At the r2SCAN-D4//ωB97X-D3(BJ) level, the gas-phase dissociation Hguan → CH3CHNHC(N(CH3)2)NCH(CH3)2 + CH3 (parent molecule: N,N'-diisopropyl-N'',N''-dimethylguanidine) (remark: not checked against measurements) shows a bond dissociation energy at 0 K of 3.09 eV. At the CCSD(T) with measured sublimation enthalpies and rev-vdW-DF2's formation energy of the solid level, the reaction MoO2Cl2(g) + 5 SiH3N(CH3)2(g) → MoSi2(s) + 5 CH3NCH2(g) + SiCl2(g) + 2 SiO(g) + 10 H2(g) shows a reaction enthalpy at 298 K of 6.65 eV. According to a collision-limit estimate on ωB97M-V//PBE0-D3(BJ), the gas-phase reaction SbBr2 → SbBr + Br (remark: not checked against measurements) has an upper-limit estimate of log10(k_∞ / s⁻¹) at T = 200 °C of -12.4, an upper-limit estimate of log10(k_∞ / s⁻¹) at T = 300 °C of -7.6 and an upper-limit estimate of log10(k_∞ / s⁻¹) at T = 400 °C of -4.2. At the r2SCAN+rVV10 level, MeCHO adsorbed on 4H-SiC(0001), with one OH on each top Si atom (molecular adsorption, coverage 1.02 nm⁻²) (remark: not checked against measurements; an idealized termination) shows an adsorption energy (negative if bound) of -0.38 eV. According to PBEsol (partly with r2SCAN force constants) + T-matrix and Boltzmann transport, the point defect Ga(Ge) in rutile GeO₂ (P4₂/mnm, #136) (charge state -1, free-carrier scattering neglected, defect concentration 1 × 10²⁰ cm⁻³) (remark: the same calculation in r2SCAN missed its lab check on dopants that give free carriers; the defect's scattering is probably a little low) has a phonon thermal conductivity normal to the c-axis at 300 K of 35.8 W/(m K) and a κ_ph(300 K) along c of 58.2 W/(m K). According to DFT-r2SCAN, an In atom (bonded to 6 O; 3.67 Å from the defect) at an O vacancy holding one H (charge -1; as H on metal; the missing O was bonded to 3 In and 1 Ga; nearest metals Ga at 1.7 Å, In at 2.4 Å, In at 2.6 Å, In at 2.9 Å and In at 3.4 Å) in a-In–Ga–Zn–O with cation ratio In:Ga:Zn = 3:1:1 (remark: such values missed their lab check, which had only other elements; a learned potential made the glass; it may ionize in a larger cell; metals trap two of the electrons, and in HSE06 such forms are almost never as stable as charge +1; includes a lasting rearrangement of the glass) has a ¹¹⁵In quadrupolar coupling constant C_Q of 154 MHz and an EFG tensor asymmetry of 0.38. According to r2SCAN-D4//ωB97X-D3(BJ), the gas-phase dissociation IrMeF → IrF + CH3 (remark: not checked against measurements; includes a large, rough spin-orbit shift; a ground state's spin is unsure) has a bond dissociation energy at 0 K of 2.78 eV. According to optB88-vdW//rev-vdW-DF2, Rh(cyclo[C(CHCH3)CHCHCHCH]) adsorbed on Rh(111) precovered with 4.0 N per nm² (supercell area of 1.01 nm²) (remark: the same calculation in rev-vdW-DF2 missed its lab check on clean surfaces; it binds differently on the clean surface) has a shift in adsorption energy vs. the clean surface (positive if weaker) of 0.01 eV. According to HSE06 on r2SCAN geometries, a Zn atom (bonded to 4 O; 3.39 Å from the defect) at interstitial H (charge -1; as a hydroxyl; nearest metals Ga at 2.7 Å, In at 2.8 Å, In at 2.8 Å, Zn at 2.9 Å and In at 2.9 Å) in amorphous InGaZnO₄ (a-InGaZnO₄) (remark: such values missed their lab check; a learned potential made the glass; it may ionize in a larger cell; metals trap two of the electrons, and in HSE06 such forms are almost never as stable as charge +1) has a nuclear quadrupole coupling constant C_Q of ⁶⁷Zn of 17.5 MHz. According to DFT (LDA), wurtzite AlN with Sc on 8.33% of the cation sites ((0001) film at +3% biaxial strain, one quasi-random Al44Sc4N48 cell) (remark: the same calculation in r2SCAN+rVV10 missed its lab check) has an ion-clamped dielectric constant perpendicular to c of 4.76 and an ion-clamped dielectric constant parallel to c of 4.99. At the scalar-relativistic r2SCAN level, the Ge + Tl system (two neutral atoms in free space) (lowest state found, E_int/V_nn, with V_nn the nuclear repulsion energy) (remark: not checked against measurements) shows a V(r)/[Z₁Z₂e²/(4πε₀r)] at a separation of 0.8 Å of 0.0121, a V(r)/[Z₁Z₂e²/(4πε₀r)] at a separation of 0.9 Å of 0.00840 and a V(r)/[Z₁Z₂e²/(4πε₀r)] at a separation of 1 Å of 0.00582. At the B2GP-PLYP-D3(BJ)//ωB97X-D3(BJ) level, the gas-phase dissociative electron attachment e⁻ + AlH(SMe) → AlH⁻ + SMe (remark: not checked against measurements) shows a thermodynamic threshold (T = 0 K) of 2.30 eV. According to DFT-r2SCAN, an O atom (bonded to 1 In, 1 Ga and 1 Zn; 3.91 Å from the defect) at an O vacancy (charge 0; the missing O was bonded to 1 In, 1 Ga and 1 Zn; nearest metals Ga at 1.4 Å, In at 1.8 Å, Zn at 2.4 Å, Zn at 3.2 Å and Zn at 3.3 Å) in a-In–Ga–Zn–O with cation ratio In:Ga:Zn = 1:1:2 (remark: not checked against measurements; a learned potential made the glass; with the core hole its sign may differ) has an O 1s BE shift (initial state only) vs. mean O BE of the defect-free film of -0.31 eV and an initial-state oxygen 1s core-electron binding energy minus that of the same atom without the defect of -0.05 eV. At the DFT-r2SCAN level, the Σ9 (771)/(-5-57)[1-10] asymmetric tilt grain boundary in diamond-cubic C (remark: from thin grains and few k-points, so it can be tenths of an eV off; the two grains' band edges are offset, which narrows the gap; a lower structure may exist) shows a calculated bandgap of 2.34 eV. At the r2SCAN+rVV10 level, a free-standing SnO₂(110) thin film (rutile, P42/mnm, 5 cation layers) (clean surface) (remark: not checked against measurements) shows a surface energy per unit area (mean of both faces) of 1.6 J m-2, an energy relative to bulk rutile (P42/mnm) of 418.3 meV per cation and a magnitude of the vacuum potential step across the slab of 0.00 eV. At the ωB97M-V//ωB97X-D3(BJ) level, ZrCl₃(OAc)⁺ → Cl⁺ + ZrCl₂(OAc) in the gas phase (remark: not checked against measurements) shows an energy change on dissociation at 0 K of 7.35 eV. According to rev-vdW-DF2//PBE0-D3(BJ), the gas-phase reaction CoH(PF3)4 → CoH(PF3)3 + PF3 (remark: the same calculation in ωB97M-V missed its lab check) has an enthalpy of reaction at 298 K of 177.9 kJ/mol. At the PBEsol ΔSCF on r2SCAN+rVV10 geometries level, an O atom (bonded to C, and to Al of the surface) of intact adsorbed RuCpEt(CO)2 on Al₂O₃ (amorphous, 7.2 surface OH per nm²) (adsorbed at a surface density of 0.90 × 10¹⁴ per cm²) (remark: not checked against measurements; one small patch, and a learned potential made the glass; the surface is metastable, as it has a lower form) shows a core-level O 1s binding-energy shift (relative to O bonded to C in gaseous RuCpEt(CO)2) of 0.05 eV. According to RPBE ΔSCF on r2SCAN+rVV10 geometries, a B atom (in B2H4; bonded to 2 H and B, and to O and Ir of the surface) of reacted B2H6 (split into B2H4 (on Ir and O) and 2 × H (on Ir)) on Ir(111), with a quarter layer of O in fcc hollows (2×2) (coverage 0.98 per nm²) (remark: its lab check passed, but had no case like this; other products may be lower) has a B 1s binding energy (referenced to the Fermi level, calibrated to one measured line) of 190.22 eV. At the DFT-r2SCAN level, Cr on Ti's site in anatase TiO2 (I41/amd) shows an on-site magnetic moment of Cr in the -1 charge state, integrated over the PAW sphere of 2.56 μB. According to DFT-PBEsol, the band of the rock of CH3 bonded to N (mixed with the antisymmetric N-C stretch of CH3 bonded to N; the 2nd highest in wavenumber of 4 such; 13 modes per cell) at the reacting site after the step Hf(NMe2)4 → Hf(NMe2)3* + NMe2* on clean (0001) surface of ruthenium (1.0 nm² surface cell) (remark: not checked against measurements; the product may have lower forms) has an integrated IR absorption intensity per cell, polarised along the surface normal of 4.0 km/mol. According to RPBE//rev-vdW-DF2, CH₃O on Br/Mo(110) at an Br precoverage of 6.2 atoms/nm² (supercell area of 1.12 nm²) (remark: the same calculation in rev-vdW-DF2 missed its lab check on clean surfaces) has an E_form (ref. CH₄(g), H₂O(g), H₂(g)) of 0.62 eV and a shift in adsorption energy vs. the clean surface (positive if weaker) of 0.31 eV. According to PBE0-D3(BJ)/SMD//B3LYP-D4, the aqueous cleavage of the Zr-O bond of Zr(OH)3-OSi(OH)3 (a cluster model of a silicate of Zr) by water (+3 explicit H2O, pure H2O, hydrolysis) (remark: this method missed its lab check; includes the metal's uptake of water; the metal may hold too few waters; forms with a further bridge, which can be much lower, were left out) has a G_rel of the reactant complex (RC) at 25 °C, with the infinitely separated reactants set to zero of -25.9 kJ/mol, a ΔG‡ (Zr–O cleavage, 25 °C, vs. separated reactants) of 17.8 kJ/mol and a Gibbs free energy of the product complex relative to the separated reactants at 25 °C of -4.5 kJ/mol. At the DFT-HSE06 level, the point defect Ga(N) in wurtzite GaN (P6₃mc, #186) (charge 0, spin 1, about C3v symmetry, nucleus: Ga with 3 N at 1.92 to 1.94 Å and 1 Ga at 2.30 Å, 2.3 Å from the atom with the most spin, mean of 3 alike) shows a nuclear quadrupole coupling constant (NQCC) of gallium-69 of 19.1 MHz, an asymmetry parameter of the electric-field-gradient (EFG) tensor of 0.47, a spin-up minus spin-down electron count in the atom's Voronoi cell of 0.195 electrons, a s-projected spin magnetization within the atom's PAW sphere of 0.029 electrons, a N_p↑ − N_p↓ in the atom's PAW sphere of 0.100 electrons and a N_d↑ − N_d↓ in the atom's PAW sphere of 0.020 electrons.